First-principles data

gaseous RuF2Cl2, name: dichlorodifluororuthenium
functional: ωB97M-V//ωB97X-D3(BJ)
remark: not checked against measurements
E(neutral) − E(anion) at the anion's equilibrium geometry: 4.95 eV

amorphous In-Ga-Zn oxide (In:Ga:Zn = 4:2:3), Zn atom (neighbours O at 1.93, 1.95, 2.02 and 2.05 Å; nearest metal In at 3.04 Å; 2.35 Å from the defect) at interstitial H (charge +1; as a hydroxyl; nearest metals Zn at 2.4 Å, Zn at 2.5 Å, Ga at 2.6 Å, In at 2.7 Å and In at 2.8 Å)
functional: r²SCAN ΔSCF
remark: not checked against measurements; a learned potential made the glass; without the cell's charged background, about 0.2 eV higher per unit of positive charge
Zn 2p binding energy relative to the average for zinc in the defect-free film: 0.30 eV

Cu<sub>2</sub>O(100) with 5.6 bridging OH/nm² (model of native copper oxide), reaction Ru(C6H6)(chd) → C12H13Ru* + H* (by C-H scission, and then H2O leaves to the gas, taking the surface's OH with it; Ru(C6H6)(chd) = (benzene)(1,3-cyclohexadiene)ruthenium), A = 1.43 nm², P = 10 Pa
functional: transition-state theory on optB88-vdW//r²SCAN+rVV10
remark: r2SCAN+rVV10 missed its lab check on sticking probabilities; a lower path may exist; an upper limit
log10(net TOF / s⁻¹) at 150 °C, without competing reactions: -6.9
log10(net TOF / s⁻¹) at 250 °C, without competing reactions: -5.7
log10(net TOF / s⁻¹) at 350 °C, without competing reactions: -4.8
log10(net TOF / s⁻¹) at 450 °C, without competing reactions: -4.2

argon–copper neutral-atom pair in isolation, lowest electronic state found, head-on collision, vs. center-of-mass energy
functional: scalar-relativistic Hartree-Fock
remark: not checked against measurements
r<sub>min</sub> at 1000 eV: 0.501 angstrom
r<sub>min</sub> at 3000 eV: 0.3332 angstrom

gas-phase reaction HfCl4 + Si(CH3)(OSiH3)3 → Hf(CH3)Cl3 + SiCl(OSiH3)3, second reactant: a molecular model of a methyl; surface modeled: a low-k organosilicate
functional: ωB97X-D3(BJ)
length of the reacting Hf–Cl bond in the first reactant: 2.31 angstrom
Hf–Cl Mayer bond order in the first reactant (reacting bond): 1.17
Hirshfeld atomic charge on hafnium in reactant 1: 0.66 e
Si–C interatomic distance for the bond undergoing reaction in the second reactant: 1.84 angstrom
Mayer bond order of the reacting Si-C bond in the second reactant: 1.22
net atomic charge of the reacting Si in reactant 2 by Hirshfeld partitioning: 0.57 e

wurtzite AlN [P63mc], interstitial Al, charge 0, spin 1/2, about Cs symmetry, nucleus: Al with 3 N at 1.89 to 1.94 Å and 1 Al at 2.30 Å, with the most spin
functional: DD-PBE0 on HSE06 geometries
quadrupole coupling constant C<sub>Q</sub>(²⁷Al): -7.45 MHz
Voronoi atomic spin population ρ: 0.175 electrons

p(2×2)-O/Ir(111) (0.25 ML, fcc hollow), C atom (in CO; bonded to O, and to Ir of the surface) of reacted COS (split into CO (on Ir) and S (on Ir)), coverage 0.98 × 10¹⁴ cm⁻²
functional: r²SCAN on r²SCAN+rVV10 geometries
remark: other products may be lower
Bader charge on C in the ground state: 1.03 e
Bader charge of C with the core hole (hole charge included): 0.32 e
core-hole-induced increase in the adsorbate's Bader electron count (overestimates CT): 1.10

monoclinic HfO2 [P21/c], Ru on Hf's site, charge 0, spin 1, about C1 symmetry, nucleus: O with 1 Ru at 2.11 Å and 3 Hf at 2.15 to 2.27 Å, 2.11 Å from the atom with the most spin
functional: r²SCAN on HSE06 geometries
¹⁷O quadrupole coupling constant: -2.76 MHz
Voronoi atomic spin population ρ: 0.053 electrons